Simulation summary

We ran OFR2 on SbAsTe₃ (space group C2/m, no. 12) (remark: doubtful: it includes the strain energy of another functional's geometry) and found that its formation energy is -0.05 eV per atom.

We ran HSE06 on the (100) surface of HfNb2Si2 (space group P4/mbm) (3.4 Å film) and found that its work function is 3.99 eV.

When LaYNi₄Sn₂(112̄0) (space group P6̄m2, no. 187) (6.5 Å thick film) is calculated with PET-OMat-S (machine-learned potential), the surface energy is 1.21 J/m².

We ran PBEsol on titanium incorporated on the niobium sublattice (TiNb) (3-fold site) in NbN (space group P6̄2m, no. 189) (substituted fraction x = 1/18) and found that its density of states within about 0.4 eV of the Fermi level is 0.112 states/eV per atom.

We ran HSE12 on Li₄H₄Zn₄C₄SeO₁₅ (space group Cm, no. 8) and found that its calculated widest gap near the Fermi level is 4.797 eV and its calculated gap between filled and empty levels is 4.797 eV.

We ran mBEEF on RuRh₃(111) (space group Pm3̄m, no. 221) (8.7 Å thick film) (remark: doubtful: it includes the strain energy of another functional's geometry) and found that its surface energy is 2.16 J/m².

When TiNbVIr(110) (space group F4̄3m, no. 216) (8.7 Å thick film) is calculated with r2SCAN+SOC, the surface energy is 2.56 J/m².

When Mg₂CeSi₂ (space group P4/mmm, no. 123) is calculated with PBEsol, the bulk modulus is 71 GPa.

We ran r2SCAN+SOC on strontium incorporated on the yttrium sublattice (SrY) in YB₄ (space group P4/mbm, no. 127) (substituted fraction x = 1/8) and found that its density of states within about 0.4 eV of the Fermi level is 0.118 states/eV per atom.

When a neutral copper antisite on the vanadium site (Cu_{V}) in VCu₅Al₂ (space group Pmmm, no. 47) (periodic cell with 32 atoms) is calculated with r2SCAN, the mean outward shift of the defect site's first shell of neighbours is -0.046 Å and the largest shift of a host atom is 0.047 Å.

When MnPd₁₄Ag (space group P4/mmm, no. 123) is calculated with r2SCAN, the lattice constant a is 5.536 Å and the lattice constant c is 7.859 Å.

We ran r2SCAN on a neutral silver antisite on the selenium site (AgSe) in AgCu₂SbSe₄ (space group I4̄2m, no. 121) (periodic cell with 32 atoms) and found that its mean outward shift of the defect site's first shell of neighbours is 0.285 Å and its largest shift of a host atom is 0.576 Å.